{"formula": "hydroxylated monoclinic HfO2(-111) surface with terminal and bridging OH densities of 2.3 and 2.3 nm⁻², respectively", "case": "reaction O-H* + Hf(NEt2)4 → O-Hf(NEt2)3* + HNEt2 (first ligand exchange), 1.31 nm² cell", "xc": "r2SCAN+rVV10", "length of the new Hf-O bond in the product [Å]": 2.26}